DFT results

With transition-state theory on r²SCAN+rVV10, we obtain for the reaction O-H* + Ru(cymene)(chd) → O-Ru(cymene)(chd·H)* (Ru(cymene)(chd) = (1,3-cyclohexadiene)(p-cymene)ruthenium) at a full inhibitor layer of bis(dimethylamino)dimethylsilane (bound by SiMe2(NMe2)2 + H* → SiC4H12N* + C2H7N; 0.7 per nm²) on methylated amorphous SiO2 (a model of SiOCH), with 2.8 Si-CH3 and 1.4 OH per nm² (1.45 nm² cell, gas at 10 Pa) (remark: not checked against measurements; from a constrained structure, not a true saddle; one patch of a glass that a learned potential made; the product can fall back, so it assumes a further step that takes 1 s; the slab may have a lower form; with estimated vibrations) a log10(net TOF / s⁻¹) at 150 °C, without competing reactions of -16.7, a log10(net TOF / s⁻¹) at 250 °C, without competing reactions of -14.2 and a log10(net TOF / s⁻¹) at 350 °C, without competing reactions of -13.8.